DFT results

a-InGaZnO₄ at a low density of 5.53 g/cm³, In atom (bonded to 5 O; to 6 O without the defect; 2.22 Å from the defect) at an O vacancy (charge +2; the missing O was bonded to 2 In and 1 Zn; nearest metals In at 2.2 Å, In at 2.4 Å, Zn at 2.6 Å, Zn at 3.7 Å and Zn at 3.7 Å) | DFT (r2SCAN) (remark: not checked against measurements; a learned potential made the glass; without the cell's charged background, about 0.2 eV higher per unit of positive charge; with the core hole its sign may differ) | In 1s binding energy shift without final-state effects, relative to the In average in the defect-free film: 0.39 eV | defect-induced initial-state shift in the In 1s binding energy of the same atom: 0.58 eV